SiO2-covered Si(001) (model #4), Si atom (bonded to 3 Si at 2.33 to 2.36 Å; 0.0 Å from the defect's centre; 1.1 Å into the Si from the interface) at a Si dangling bond (backed by three Si, a centre of the Pb family) (charge -1; 1.1 Å into the Si from the interface) in a stack; PBEsol ΔSCF on HSE06 geometries (remark: atoms' shifts narrowly missed their lab check; one small model of the interface; the frozen core made Si's shifts 12% too large in test molecules); Si 2p BE shift vs. the same atom without the defect: -1.40 eV; Si 2p ΔBE, initial-state part (with defect minus without, same atom): -1.06 eV; final-state component of the Si 2p CLS vs. the same atom in the defect-free cell: -0.34 eV